DFT results

crystal  system  method  remark  transition-state energy relative to the gas-phase reactant [eV]
reaction CH3CH(CH3)OH* → CH3CH(CH2)OH* + H* on Ru(0001) precovered with 1.3 hfac per nm²  1.59 nm² cell, hfac: hexafluoroacetylacetonate  optB88-vdW//rev-vdW-DF2  the same calculation in rev-vdW-DF2 missed its lab check on clean surfaces' barriers; any barrier to entering the layer is left out  -0.87
cleavage of adsorbed N2H4 to adsorbed NH2NH plus adsorbed H on Mo(110) precovered to 1.1 PhMe per nm²  A = 1.75 nm²  optB88-vdW//rev-vdW-DF2  the same calculation in rev-vdW-DF2 missed its lab check on clean surfaces' barriers; any barrier to entering the layer is left out  -0.97
CH3CH(CH3)OH* → CH3C(CH3)OH* + H* on Ir(111) precovered with 7.8 Cl/nm²  A = 1.03 nm²  optB88-vdW//rev-vdW-DF2  the same calculation in rev-vdW-DF2 missed its lab check on clean surfaces' barriers; the barrier may be too high, as the path starts above the reactants' lowest state; the search may have missed a lower arrangement of the layer; the barrier may be too low, as DFT didn't follow the whole path; any barrier to entering the layer is left out  0.08
H transfer from adsorbed HCOOH to the surface, leaving adsorbed COOH, on Rh(111) already bearing 1.9 MeCp ligands per square nanometer  A = 1.57 nm²  RPBE//rev-vdW-DF2  any barrier to entering the layer is left out  0.60